First-principles data

A neutral vacant calcium site in CuAgYCa (F-43m) (32-atom supercell) was studied in HSE06, where its DOS near EF (about ±0.4 eV) equals 0.638 states/eV per atom.

Tungsten incorporated on the molybdenum sublattice in MoTa5 (P-3m1) (1-in-6 replacement) was studied in r2SCAN, where its DOS near EF (about ±0.4 eV) equals 1.069 states/eV per atom.

CuPt7 (Fm-3m) was studied in r2SCAN, where its DOS near EF (about ±0.4 eV) equals 1.129 states/eV per atom.

A neutral Sc-on-Hf antisite in Sc3HfCu2 (P4/mmm) (24-atom cell) was studied in r2SCAN, where its DOS near EF (about ±0.4 eV) equals 0.936 states/eV per atom.

Se substituting for Te in Pd2AgTe4 (I41/amd) (1 in 16) was studied in r2SCAN+SOC, where its DOS near EF (about ±0.4 eV) equals 0.549 states/eV per atom.

Within PBEsol, tantalum incorporated on the titanium sublattice in A15 AuTi3 (1-in-24 replacement) is found to have a DOS near EF (about ±0.4 eV) of 1.036 states/eV per atom.

A neutral vacant ruthenium site in Ru2CaP2 (I4/mmm) (25-atom supercell) was studied in SOGGA, where its DOS near EF (about ±0.4 eV) equals 0.378 states/eV per atom.

A neutral Pt vacancy (12-fold site) in Pt4Si (P4/nmm) (40-atom cell) was studied in PBEsol, where its DOS near EF (about ±0.4 eV) equals 0.682 states/eV per atom.

Indium incorporated on the aluminum sublattice (next to 3 Ag, 6 Al and 3 Cu) in Al4CuAg2 (R3m) (1-in-16 replacement) was studied in SOGGA, where its DOS near EF (about ±0.4 eV) equals 0.346 states/eV per atom.

Ir3Cr (Pm-3m) was studied in LDA, where its DOS near EF (about ±0.4 eV) equals 0.826 states/eV per atom, its degree of spin polarisation around EF equals 32.79 % and its maximum atom-resolved spin moment equals 1.465 μ_B.

Within r2SCAN+D3(BJ)-ATM, germanium incorporated on the silicon sublattice (4-fold site) in RuThSi3 (I4mm) (1-in-15 replacement) is found to have a DOS near EF (about ±0.4 eV) of 0.343 states/eV per atom.

InV4C2Sb (P-6m2) was studied in r2SCAN, where its DOS near EF (about ±0.4 eV) equals 0.733 states/eV per atom.